DFT results

## amorphous InGaZnO<sub>4</sub> quenched at 270 K/ps, O atom (neighbours Ga at 1.83 Å (which has 4 O), Zn at 1.93 Å (4 O), In at 2.10 Å (5 O)), defect-free, quenched sample 1, 1 eV broadening, energy scale calibrated to ZnO's measured peak
r2SCAN with half a core hole results
remark: not checked against measurements; a learned potential made the glass
peak cross-section of the O K-edge absorption (1st of 2 peaks): 0.94 Mb
peak cross-section of the O K-edge absorption (2nd of 2 peaks): 1.32 Mb